Computed values

crystal & method & remark & result \\
\hline
glassy 43.9In2O3-40.3SiO2-15.8SnO2 (mol%) & r²SCAN+rVV10 & a learned potential made the glass & harmonic heat capacity (500 K) 0.495 J/(g K); harmonic heat capacity (600 K) 0.515 J/(g K) \\
glassy 67HfO2·27SiO2·6ZrO2 & r²SCAN+rVV10 & a learned potential made the glass & harmonic heat capacity (100 K) 0.132 J/(g K); harmonic heat capacity (150 K) 0.198 J/(g K); harmonic heat capacity (200 K) 0.250 J/(g K); harmonic heat capacity (250 K) 0.291 J/(g K); harmonic heat capacity (300 K) 0.323 J/(g K); harmonic heat capacity (400 K) 0.366 J/(g K) \\